Simulation summary

crystal  symmetry  functional  DOS near E_F (about ±0.4 eV) [states/eV per atom]  Drude plasma energy ħω_p averaged over directions [eV]  direction-averaged resistivity scaling figure of merit (ρ_0λ) [10⁻¹⁶ Ω m²]
LiZn  Cmmm  DFT-PBE  0.308  7.188  9.516